{"compound": "HfS2 (P-3m1) with Nb on 4.17% of the Hf sites (6.2×10²⁰ cm⁻³)", "system": "bulk layered crystal, periodic array of neutral dopants, at the undoped r2SCAN+rVV10 lattice, a competing form, site symmetry -3m", "method": "r2SCAN+rVV10", "remark": "not checked against measurements", "energy relative to the preferred form with site symmetry 2/m [eV]": 0.080, "mean radius R_1 of the first coordination shell of Nb [Å]": 2.510, "off-centre displacement of niobium [Å]": 0.00, "magnetic moment per impurity atom [μ_B]": 1}